Crystal & Symmetry & Method & Remark & Result \\
\hline
AgMg2AlTe4 & I-42m & r²SCAN+rVV10 & - & shear modulus G 14 GPa; Young's modulus 39 GPa \\
(101)-oriented PtZn4 surface & I4/m, #87 & r²SCAN & - & specific surface energy 1.22 J/m^2 \\
CoIr4 & I4/m & r²SCAN & the magnetic order is undecided & magnetic moment 0.00 μB/atom \\
(001)-oriented BaV2O6 surface & C222, #21 & r²SCAN & may be polar & specific surface energy 1.68 J/m^2 \\